First-principles data

Compound; Symmetry; Case; Theory; Remark; Defect formation enthalpy ΔH_f [eV]
In8Se7S; P3m1; neutral S-on-Se antisite (site 7 of 7), 48-atom cell, from the pure elements; PET-OMat-S+D3(BJ) (machine-learned potential); -; -0.21
ordered In0.375Ga0.625Se0.75S0.25; Pm; v_Se^0 (site 5 of 6), 32-atom cell, from the pure elements; DFT-LDA; doubtful: it includes the strain energy of another functional's geometry; 2.13
CuMn4GaSe8; I-4m2; v_Se^0 (next to 1 Ga and 3 Mn), 28-atom cell, from the pure elements; HSE; doubtful: it includes the strain energy of another functional's geometry; 1.81
ordered W0.25Mo0.75STe; Cm; v_Te^0 (site 1 of 4), 24-atom cell, from the pure elements; r2SCAN+rVV10; -; 2.29
Mg2TeO5; C2/c; Mg_Te^0, 48-atom cell, from the pure elements; PET-OMat-S (machine-learned potential); -; 3.41
FeCoNiAl; F-43m; neutral Ni-on-Fe antisite, 32-atom cell, from the pure elements; MS1; doubtful: it includes the strain energy of another functional's geometry; 0.18
Ba4Ga3Ge; Pmm2; Ge_Ga^0 (site 2 of 3), 32-atom cell, from the pure elements; SevenNet-0 (machine-learned potential); -; -0.17
Hf2Zr2NbS10; P3m1; v_S^0 (site 8 of 10), 45-atom cell, from the pure elements; r2SCAN+rVV10; doubtful: it includes the strain energy of another functional's geometry; 3.98
Hf2NbMn8Al; P3m1; neutral Al-on-Mn antisite (next to 6 Mn), 36-atom cell, from the pure elements; GGA-PBEsol; -; 0.22
ordered PtS1.5Se0.5; Pm; v_Pt^0 (next to 5 S and 1 Se), 24-atom cell, from the pure elements; PET-MAD-S 1.6+D3(BJ) (machine-learned potential); doubtful: the cell, or its vacuum, may be too small for this result; 3.67
Fe2Pt; Pnma; Pt_Fe^0 (site 2 of 2), 24-atom cell, Pt-rich; GGA-PBEsol; -; -0.52
Ga8AsSb7; Amm2; neutral As-on-Sb antisite (site 3 of 4), 32-atom cell, from the pure elements; GGA-PBEsol; -; -0.26
Ta2Mo13; P-1; v_Mo^0 (site 4 of 7), 30-atom cell, Mo-rich; GAM; doubtful: it includes the strain energy of another functional's geometry; 5.23
ordered In0.2Ga0.8As0.2Sb0.8; Cm; v_Ga^0 (next to 1 As and 3 Sb), 30-atom cell, from the pure elements; PET-OMat-S (machine-learned potential); -; 2.08
TlCuZrSe3; Cmcm; neutral Se vacancy (4-fold site), 36-atom cell, from the pure elements; SG4; doubtful: it includes the strain energy of another functional's geometry; 2.95
Sc3In2AlN6; P-3m1; Al_In^0, 36-atom cell, from the pure elements; DFT-LDA; doubtful: it includes the strain energy of another functional's geometry; -2.41
Zr2Ti2CrN5; R3m; v_N^0 (next to 6 Ti), 40-atom cell, from the pure elements; GGA-PBEsol; -; 2.78
MnFeNi14; P4/mmm; v_Ni^0 (site 3 of 5), 32-atom cell, from the pure elements; GGA-PBEsol; -; 1.87
SnGe13; R3m; neutral H interstitial, 42-atom cell, Sn-rich; r²SCAN; doubtful; 1.66
Sr2PtPd3; R-3m; neutral H interstitial, 24-atom cell, from the pure elements; r2SCAN+D3(BJ)-ATM; -; 0.04
RuCuZn2; P4/mmm; v_Ru^0, 32-atom cell, from the pure elements; GGA-PBEsol; -; 0.70
Sn2WMo2S10; P1; S_Mo^0, 30-atom cell, from the pure elements; rVV10; -; 4.22
TiPd5Si; P4/mmm; Pd_Si^0, 28-atom cell, from the pure elements; GGA-PBEsol; -; 3.37
SrMg6Au4; P-6m2; Mg_Au^0 (9-fold site), 33-atom cell, from the pure elements; HSE; doubtful: it includes the strain energy of another functional's geometry; 2.52
Rh2CoAl4; P4/mmm; Al_Co^0, 28-atom cell, from the pure elements; r²SCAN; -; 0.90
FeNi14Si; P4/mmm; neutral Si-on-Ni antisite (site 3 of 5), 32-atom cell, from the pure elements; r²SCAN; -; -1.39
La2CuAl3; P63/mmc; Al_i^0, 36-atom cell, from the pure elements; r²SCAN; -; 1.60
Sn4S3SeTe4; Cm; neutral Se vacancy, 48-atom cell, from the pure elements; DFT-LDA; doubtful: it includes the strain energy of another functional's geometry; 0.56
In3Ga2AlSb6; P2; O_i^0, 24-atom cell, from the pure elements; SevenNet-l3i5 (machine-learned potential); -; -1.81
Zr2Cu2P3; P-1; neutral P interstitial, 28-atom cell, from the pure elements; GGA-PBEsol; -; 2.25
SrLaCuSe3; P-1; Cu_Se^0 (3-fold site), 36-atom cell, from the pure elements; r²SCAN; -; 4.13
InGa5P5As; Cm; As_i^0, 36-atom cell, from the pure elements; HSE; doubtful: it includes the strain energy of another functional's geometry; 3.50